formula  system  functional  remark  Em (long-range, from the deepest site), q = +2 [eV]
an O vacancy in amorphous InGaZnO4 (cooled at 270 K/ps)  168-atom sample no. 3  DD-PBE0  a learned potential made the glass; not checked against measurements; corrected for the glass's own relaxation  1.35